Crystal & Symmetry & Method & Remark & Result \\
\hline
trimagnesium diborate & R-3c & r2SCAN & - & formation enthalpy -2.7 eV per atom \\
C14H10F2O4S2 & P-1 & r2SCAN+rVV10 & - & mean Bader basin volume V_Bader of C 8.4 Å³; mean Bader basin volume V_Bader of H 6.4 Å³; mean Bader basin volume V_Bader of O 13.3 Å³; mean Bader basin volume V_Bader of S 24.3 Å³; mean Bader basin volume V_Bader of F 16.9 Å³ \\
LuPtAl & Pnma & r2SCAN & - & bulk modulus B 130 GPa \\
MgAgIn & P-62m & r2SCAN & - & ε2 at 0.5 eV excluding the intraband (Drude) term 109; ε2 at 0.75 eV excluding the intraband (Drude) term 58; ε2 at 1 eV excluding the intraband (Drude) term 45; ε2 at 1.25 eV excluding the intraband (Drude) term 30; ε2 at 1.5 eV excluding the intraband (Drude) term 29; ε2 at 2 eV excluding the intraband (Drude) term 27 \\
Zr5FeSb3 & P63/mcm & r2SCAN & metallic, and in good metals electrons carry most of the heat & bulk/shear modulus ratio 1.74; longitudinal acoustic velocity 5.21 km s⁻¹; transverse speed of sound 2.97 km s⁻¹; mean sound velocity vm 3.30 km s⁻¹; θ_Debye 357 K; minimum lattice contribution to the thermal conductivity 0.82 W/mK \\
LaMo6S8 & R-3 & r2SCAN & - & average net Bader charge per La atom 1.97 e; average net Bader charge per Mo atom 0.99 e; average net Bader charge per S atom -0.99 e \\
SrNi2V2O8 & R-3 & r2SCAN+U & - & band gap pressure coefficient -6.3 meV/GPa; theoretical dE_g/d ln V 0.49 eV; theoretical volume deformation potential of the minimum direct band gap 0.48 eV; volume dependence of the magnetic moment, ∂ln m/∂ln V 0.05; bulk modulus −V(∂P/∂V) 76.9 GPa \\
Li5BiSi2O8 & C2 & r2SCAN & - & ΔE(VB1–VB2) 0.54 eV \\